First-principles data

Compound, Symmetry, Case, Functional, Lowest zone-centre optic mode frequency (negative when imaginary) [1/cm]
fluorite-type Al2Cu, Fm-3m, -, r2SCAN, 268.2
TaSe2, -, "two-dimensional crystal, +1.5% uniaxial strain along the shortest lattice vector, other dimensions fixed", MACE-MPA-0 (machine-learned potential), 126.2
IrAl2, P4/mmm, uniaxial strain ∥ [110]: +1%, MACE-MPA-0 (machine-learned potential), 159.9
Ga2AlPAs2, P3m1, +0.75% biaxial strain in the (11-20) plane, PBEsol, 55.93